DFT results

r2SCANh run on beta-silver aluminate finished: computed energy band gap = 2.13 eV; vs expt.: band gap = 2.95 eV (orthorhombic β)
r2SCAN+rVV10 run on RbCuThTe3 (Cmcm, orthorhombic) finished: net magnetization = 0.00 Bohr magnetons per atom
r2SCAN+U run on NaFe2F6 (C2) finished: E_form = -2.69 eV atom⁻¹
DFT-HSE06 run on bismuth pentafluoride (I4/m, tetragonal) finished: computed minimum direct energy gap = 4.44 eV